First-principles data

Within r2SCAN-D4/SMD//B3LYP-D4, acidic Si–O hydrolysis (cluster: Si(CH3)2F-OSiH3, model for: low-k SiCOH, etchant: aq. H3O⁺) (extra explicit waters: 3, etchant: 1 M, mechanism: associative) (remark: this method missed its lab check; a structure keeps a stray imaginary mode; probably too high, as the hydronium must stay beside the bond) is found to have a Gibbs free energy of the intermediate (adduct) relative to the separated reactants at 25 °C of 83.8 kJ/mol and a ΔG(isolated reactants → transition state 2) for cleavage of the Si–O bond at 25 °C of 83.9 kJ/mol.

Within transition-state theory on RPBE//r2SCAN+rVV10, the reaction Si3H8(g) → SiH(SiH3)2* + H* (dissociative adsorption) at the two atoms of one dimer (bare Si and bare Si) on 2×1-reconstructed Si(001) with all other surface sites terminated by Cl (cell area 2.36 nm²) (remark: r2SCAN+rVV10 missed its lab check on barriers) is found to have a log_10 r for barrier crossing from the gas phase (r in s⁻¹ per unoccupied site, p = 1 Torr, T = 400 °C) of -3.2, a log_10 r for barrier crossing from the gas phase (r in s⁻¹ per unoccupied site, p = 1 Torr, T = 600 °C) of -2.3, a log_10 r for barrier crossing from the gas phase (r in s⁻¹ per unoccupied site, p = 1 Torr, T = 800 °C) of -1.6 and a log_10 r for barrier crossing from the gas phase (r in s⁻¹ per unoccupied site, p = 1 Torr, T = 1000 °C) of -1.2.

Within DD-PBE0 on r2SCAN geometries, an extra Li atom in amorphous SiOCN with 11% H (Fermi level at mid-gap) (remark: not checked against measurements; the glass is a bond-switching model) is found to have a charge state with the lowest formation energy of 1 e.

Al on Si's site in 3C-SiC in F-43m was studied in DD-RSH-CAM (remark: this method missed its lab check), where its highest stable charge state equals 0.00 e and its lowest stable charge state equals -1 e.

Within HSE06 on r2SCAN geometries, an O atom (bonded to 2 In and 2 Ga; to 2 In and 1 Ga without the defect; 3.98 Å from the defect) at interstitial H (charge -1; as a hydroxyl; nearest metals Ga at 2.4 Å, Zn at 2.6 Å, In at 2.8 Å, Ga at 3.1 Å and Zn at 3.3 Å) in amorphous InGaZnO4 (a-InGaZnO4) (remark: such values missed their lab check; a learned potential made the glass; metals trap two of the electrons, and in HSE06 such forms are almost never as stable as charge +1; includes a lasting rearrangement of the glass) is found to have an oxygen-17 quadrupolar coupling C_Q of 3.17 MHz.

an interstitial O2 molecule in amorphous In-Ga oxide (In:Ga = 3:1) (at a site beside a void where it rests at charge 0 as a triplet O2 molecule, with O bonded to no metal, and O bonded to In at 2.49 Å) was studied in HISS (remark: a learned potential made the glass; not checked against measurements, and a related check on crystals missed; one site in one model), where its effective correlation energy U_eff equals 0.45 eV.

Within r²SCAN, an As-on-O substitution (As(O)) in beta-gallium(III) oxide in C2/m, #12 (O sublattice position coordinated by 3 Ga atoms, mean separation 1.91 Å, total spin magnetization 1 μB (charge state 0), 0 μB (charge state -1)) (remark: one charge is never the lowest (negative U); this method missed its lab check) is found to have an acceptor level (0/-1) above E_v of 2.10 eV and an acceptor level (0/-1) below E_c of 0.92 eV.

an atomic F overlayer on Si-terminated PtSi(011), with axes b < a < c (supercell area of 1.58 nm²) was studied in rev-vdW-DF2 (remark: not checked against measurements), where its mean formation energy per adsorbate at 0.6 per nm², against F2(g) equals -4.51 eV, its mean formation energy per adsorbate at 2.5 per nm², against F2(g) equals -4.52 eV and its mean formation energy per adsorbate at 5.1 per nm², against F2(g) equals -4.52 eV.

The reaction O-H* + TiI4 → O-TiI3* + HI on amorphous SiO2 surface bearing 4.1 OH groups per nm² (at a gas pressure of 10 Pa, in a 1.45 nm² simulation cell) was studied in transition-state theory on ωB97M-V//r2SCAN+rVV10 (remark: r2SCAN+rVV10 missed its lab check on sticking probabilities; a lower path may exist; one patch of a glass that a learned potential made; the slab has a lower form), where its Arrhenius activation energy referenced to the adsorbed state at 250 °C equals 0.51 eV, its log10 of the surface reaction rate constant relative to the adsorbed state, k in s⁻¹, T = 250 °C equals 7.4, its decadic logarithm of the reverse reaction rate constant, k in s⁻¹, at 250 °C equals 4.7 and its log10 of the reactive uptake coefficient at 250 °C equals -3.1.

Within HSE06 ΔSCF on r2SCAN geometries, a Ga atom (with a share of the trapped electrons; neighbours O at 1.85, 1.87 and 1.96 Å; nearest metal In at 2.74 Å; 3.33 Å from the defect) at interstitial H (charge -1; as a hydroxyl; nearest metals In at 2.5 Å, In at 2.7 Å, Zn at 2.7 Å, In at 2.8 Å and Ga at 3.0 Å) in amorphous In-Ga-Zn-O (In:Ga:Zn = 2:1:1) (remark: not checked against measurements; a learned potential made the glass; metals trap two of the electrons, and in HSE06 such forms are almost never as stable as charge +1; includes a lasting rearrangement of the glass; without the cell's charged background, about 0.2 eV higher per unit of positive charge) is found to have a ΔBE(Ga 2p) relative to the Ga mean in the defect-free film of -0.18 eV.

the elementary step CH3CH2CH2CH3* + * → CH3CH2CH2CH2* + H* on CoSi2(111) with Si termination was studied in RPBE//rev-vdW-DF2, where its saddle-point energy with respect to the gaseous reactant equals 1.71 eV.

Within ωB97M-V//ωB97X-D3(BJ), loss of Br⁻ from gaseous CBr2⁻ to give CBr (remark: not checked against measurements) is found to have a fragmentation energy at 0 K of 1.29 eV.

Cl on N's site in a stack of monoclinic ZrO2(010) between TiN(001) electrodes with 5.5 more O per nm² (interface 1, electrode-side interfacial plane, coordination 5 Ti, 9.2×10^13 cm^-2) was studied in r²SCAN (remark: one site in one model; includes a wider rearrangement of the stack; another form of the defect shifts it differently; only its sign was checked against measurements), where its electron barrier shift (positive for an increase in effective work function) equals -0.09 eV.

Within ωB97M-V//ωB97X-D3(BJ), gaseous Hf(OtBu)3⁻ (anion of: tris(tert-butoxo)hafnium) is found to have a GS spin multiplicity of 1.

Within PBE0-D3(BJ)/SMD//B3LYP-D4 with no outer waters, the aqueous equilibrium [Au(SO3)(H2O)]⁻ + SO3²⁻ ⇌ [Au(SO3)2]³⁻ + H2O (ligand, in any protonation state: sulfite) (remark: the same calculation in ωB97M-V/SMD missed its lab check; the method's mean absolute error on like measurements is 8.8 log units) is found to have a log10 of the complex formation constant at 25 °C of 17.8.

a free pair of neutral titanium and iodine atoms (pair energy minus the sum of the isolated-atom energies, lowest state found) was studied in scalar-relativistic CCSD(T) (remark: not checked against measurements; less sure, as one determinant describes the pair poorly), where its interatomic potential at 1.8 Å equals 5.726 eV and its interatomic potential at 2 Å equals 0.658 eV.

Within optB88-vdW//PBE0-D3(BJ), the gas-phase reaction AlH2(CH3CH(CH3)O) → AlH2(CH3CHO) + CH3 (remark: not checked against measurements) is found to have a reaction enthalpy at 298 K of 332.8 kJ/mol.

Within r2SCAN+rVV10, GaN:Yb (8.33 cat%), layered hexagonal structure with the layers fixed flat (relaxed lattice parameters and positions (zero stress), one Ga44Yb4N48 SQS, no configurational averaging) (remark: not checked against measurements) is found to have a relative energy (wurtzite phase = 0) of 415.4 meV per formula unit.

Within RPBE//rev-vdW-DF2, SiH3Br adspecies on the Si termination of NbSi2(10-12) (remark: the same calculation in rev-vdW-DF2 missed its lab check) is found to have an adsorption energy E_ads (negative = bound) of -0.23 eV and a formation energy relative to SiH4(g), HBr(g) and H2(g) of -0.91 eV.

the reaction FeOF(g) + e⁻ → FeO⁺(g) + F(g) + 2e⁻ was studied in ωB97M-V//ωB97X-D3(BJ) (remark: not checked against measurements; a ground state's spin is unsure), where its thermochemical threshold E_th(0 K) equals 13.58 eV.

Ru/GaN(10-10) (single adatom, bare surface) (unreacted adsorbed state) was studied in r2SCAN+rVV10 (remark: this method missed its lab check), where its single-atom adsorption strength relative to the gas-phase atom (higher = more strongly bound) equals 2.98 eV.

Within r2SCAN+rVV10, the etch step (*N)3Si(NH2) + HF(g) + H2O(g) → (*N)3SiF + H2O(g) + NH3(g) (HF replacing NH2, with H2O as the proton's relay) on a-Si3N4 (NH2 areal density = 4.3 nm⁻², NH areal density = 4.3 nm⁻²) (reaction site: Si, initial bonds to N: 1.72, 1.75, 1.77 and 1.77 Å, bond broken: 1.72 Å, cell area: 1.16 nm²) (remark: one patch of a glass that a learned potential made; one site of one small amorphous model; the saddle covers only a later part of the step; the surface is metastable, as it has a lower form) is found to have a ZPE(TS) − ZPE(adsorbed reactant) of 0.03 eV and a ΔZPE (separated reactants → TS) of 0.22 eV.

the gas-phase reaction TaCl2(NMe2)3 → TaCl2(NMe2)2 + NMe2 was studied in PBE0-D3(BJ) (remark: not checked against measurements), where its bond dissociation enthalpy, ΔH_298 equals 269.1 kJ/mol and its entropy change of the reaction at 298 K and 1 bar equals 192 J/(mol K).

The reaction H* + Cl* → HCl(g) (recombinative desorption) at the two atoms of one dimer (Si-H and Ge-Cl) on (001)-(2×1) surface of Si, clean away from the reaction site (2.36 nm² supercell) was studied in r2SCAN+rVV10 (remark: not checked against measurements), where its ΔE to the non-interacting products (reaction energy) equals 2.31 eV.